tetragonal Ti3Mo2Zn(1 0 1) (P4/mmm), thickness t = 6.0 Å | r²SCAN+SOC | work function φ: 3.4 eV
La4YGa5 (P4/mmm), (110) surface, 10.3 Å film | AM05 | work function φ: 2.3 eV
Zr6AlO (R-3), (11-20) surface, 4.2 Å film | r²SCAN+SOC | work function φ: 3.5 eV
tetragonal Sc2O(1 0 0) (I4_1/amd), thickness t = 10.9 Å | HSE12s | work function φ: 2.6 eV
MgYbGa4 (P-6m2), (11-20) surface, 8.7 Å film | DFT-HSE06 | work function φ: 4.0 eV
tetragonal ordered InP0.2As0.8(1 0 0) (I4/mmm), thickness t = 7.9 Å | DFT (LDA) | work function φ: 5.0 eV
tetragonal La3Si2C2(1 0 0) (I4/mmm), thickness t = 7.6 Å | DFT-r2SCAN | work function φ: 3.1 eV
tetragonal YTiNbIr2(1 0 0) (I-4m2), thickness t = 6.5 Å | DFT (LDA) | work function φ: 4.3 eV